First-principles data

compound; symmetry; case; method; remark; result
Ge6SnSi3C6; Pm; -1% biaxial strain in the (001) plane; DFT-r2SCAN; -; "strain energy E_s 3.471 meV atom⁻¹; half-trace of the in-plane stress tensor (compression negative) -3.855 GPa"
R-phase NiTi; P-3, No. 147; (0001) plane strained biaxially by +1%; MEAM (force field); doubtful; "strain energy E_s 2.144 meV atom⁻¹; half-trace of the in-plane stress tensor (compression negative) 2.542 GPa"
Zr3Ta4C7; R3m; -3% biaxial strain in the (0001) plane; MACE-MPA-0 (machine-learned potential); -; "strain energy E_s 44.17 meV atom⁻¹; half-trace of the in-plane stress tensor (compression negative) -20.42 GPa"
L12 Ni3Al; -; (001) plane strained biaxially by +1%; PET-OMat-S (machine-learned potential); -; "strain energy E_s 1.307 meV atom⁻¹; half-trace of the in-plane stress tensor (compression negative) 1.817 GPa"
Ca2MgRhO6; R-3, No. 148; (0001) plane strained biaxially by -1.2%; DFT-PBEsol; "not the ground state; doubtful"; "strain energy E_s 2.034 meV atom⁻¹; half-trace of the in-plane stress tensor (compression negative) -4.100 GPa"
Cs3Rb3Bi2; P3m1, No. 156; (0001) biaxial strain, ε_∥ = +1.6%, ε_⊥ = 0; DFT-r2SCAN; -; "strain energy E_s 1.978 meV atom⁻¹; half-trace of the in-plane stress tensor (compression negative) 0.369 GPa"
Ti2Ga; Cmcm; +3% shear strain between [001] and [100]; DFT-r2SCAN; -; "strain energy E_s 4.456 meV atom⁻¹; shear stress σ_s 2.883 GPa"
K5AgO2Se; P4/mmm, No. 123; under uniaxial strain of +2% in the [001] direction; DFT-PBEsol; -; "strain energy E_s 1.682 meV atom⁻¹; applied uniaxial stress (σ > 0 for tension) 0.953 GPa"
Y6AsP4Bi; C2/m, No. 12; under uniaxial strain of +1.6% in the [001] direction; MACE-MPA-0 (machine-learned potential); -; "strain energy E_s 2.200 meV atom⁻¹; applied uniaxial stress (σ > 0 for tension) 1.802 GPa"
Sb4Ta2O11; P-1, No. 2; (001) plane strained biaxially by -1.5%; MACE-MPA-0+D3(BJ) (machine-learned potential); -; "strain energy E_s 4.232 meV atom⁻¹; half-trace of the in-plane stress tensor (compression negative) -3.219 GPa"
BaSrTi2O6; P4mm, No. 99; (001) biaxial strain, ε_∥ = +1.6%, ε_⊥ = 0; rigid-ion Morse (force field); doubtful; "strain energy E_s 6.961 meV atom⁻¹; half-trace of the in-plane stress tensor (compression negative) 5.351 GPa"
21H-SiC; -; (0001) plane strained biaxially by -3%; DFT-PBEsol; -; "strain energy E_s 36.97 meV atom⁻¹; half-trace of the in-plane stress tensor (compression negative) -20.19 GPa"
Ga5AsSb4; I-4, No. 82; (110) plane strained biaxially by +0.75%; DFT-r2SCAN; -; "strain energy E_s 0.963 meV atom⁻¹; half-trace of the in-plane stress tensor (compression negative) 0.823 GPa"
Au4Zn2Al; I4/mmm; +2.4% biaxial strain in the (001) plane; DFT-r2SCAN; doubtful; strain energy E_s 3.533 meV atom⁻¹
Pb4SnS2Se3; R-3m, No. 166; (0001) plane strained biaxially by -1%; DFT-PBEsol; -; "strain energy E_s 1.370 meV atom⁻¹; half-trace of the in-plane stress tensor (compression negative) -0.794 GPa"
Sc4Te3Se; Cmmm, No. 65; under uniaxial strain of +1.2% in the [100] direction; PET-MAD-S 1.6 (machine-learned potential); -; "strain energy E_s 0.738 meV atom⁻¹; applied uniaxial stress (σ > 0 for tension) 0.825 GPa"
LaTaN2O; Fmmm; +3% uniaxial strain along [100], other dimensions held; SevenNet-l3i5 (machine-learned potential); -; "strain energy E_s 12.53 meV atom⁻¹; applied uniaxial stress (σ > 0 for tension) 9.772 GPa"
PbSnTe2; P4/mmm, No. 123; (001) plane strained biaxially by -1.5%; DFT-r2SCAN; -; "strain energy E_s 6.482 meV atom⁻¹; half-trace of the in-plane stress tensor (compression negative) -2.128 GPa"
Rh4CuAl5; P4/mmm, No. 123; (001) plane strained biaxially by +2.4%; SOGGA11; -; "strain energy E_s 12.63 meV atom⁻¹; half-trace of the in-plane stress tensor (compression negative) 6.238 GPa"
C4H10N4O2; P21/c; +5.4% shear strain between [010] and [001]; PET-MAD-S 1.6+D3(BJ) (machine-learned potential); -; "strain energy E_s 0.594 meV atom⁻¹; shear stress σ_s 0.465 GPa"
In2Al5Sb6As; R3m, No. 160; (0001) plane strained biaxially by -3%; r²SCAN-L; -; "strain energy E_s 19.74 meV atom⁻¹; half-trace of the in-plane stress tensor (compression negative) -3.652 GPa"
Sn4Se3Te; Cmmm, No. 65; (010) plane strained biaxially by +1.2%; DFT-r2SCAN; -; "strain energy E_s 3.251 meV atom⁻¹; half-trace of the in-plane stress tensor (compression negative) 1.529 GPa"
kyanite (Al2SiO5); P-1; +3% uniaxial strain along [010], other dimensions held; DFT-r2SCAN; doubtful: two programs disagree under PBEsol; strain energy E_s 9.005 meV atom⁻¹
ilmenite-type ZnGeO3; R-3, No. 148; [1-100], [0001] shear strain component = +1.5%; rigid-ion Morse (force field); -; "strain energy E_s 0.386 meV atom⁻¹; shear stress σ_s 0.840 GPa"
SrPbGe2O6; Fm-3m, No. 225; under uniaxial strain of +1.5% in the [111] direction; rVV10; -; "strain energy E_s 2.350 meV atom⁻¹; applied uniaxial stress (σ > 0 for tension) 4.401 GPa"
Mg3BN3; P4/mmm; +0.75% biaxial strain in the (100) plane; SOGGA11; -; "strain energy E_s 1.037 meV atom⁻¹; half-trace of the in-plane stress tensor (compression negative) 2.239 GPa"
Ga4Al2As3Bi3; P3m1, No. 156; [11-20], [0001] shear strain component = +5.4%; SevenNet-0 (machine-learned potential); -; "strain energy E_s 3.766 meV atom⁻¹; shear stress σ_s 0.776 GPa"
Mg6Rh2Pt; P-3m1; +2% biaxial strain in the (0001) plane, other dimensions held; PET-OMAD-S (machine-learned potential); -; "strain energy E_s 8.422 meV atom⁻¹; half-trace of the in-plane stress tensor (compression negative) 3.880 GPa"
Ba4Ni; Fdd2, No. 43; (001) biaxial strain, ε_∥ = +2%, ε_⊥ = 0; PET-OMat-S (machine-learned potential); -; "strain energy E_s 3.918 meV atom⁻¹; half-trace of the in-plane stress tensor (compression negative) 0.495 GPa"
Nb3Mo3PbGe; R3, No. 146; +3% uniaxial deformation along [0001], cell otherwise fixed; PET-OMat-S (machine-learned potential); -; "strain energy E_s 12.12 meV atom⁻¹; applied uniaxial stress (σ > 0 for tension) 7.302 GPa"
YNi2B2; Fddd, No. 70; under uniaxial strain of +1% in the [001] direction; PET-MAD-S 1.6 (machine-learned potential); doubtful: it relaxed to a cell whose proportions differ from the given one's by over 8%; "strain energy E_s 0.272 meV atom⁻¹; applied uniaxial stress (σ > 0 for tension) 0.534 GPa"
Ga3Al2P4Sb; Imm2, No. 44; (001) plane strained biaxially by +1.5%; DFT-r2SCAN; -; "strain energy E_s 3.829 meV atom⁻¹; half-trace of the in-plane stress tensor (compression negative) 1.898 GPa"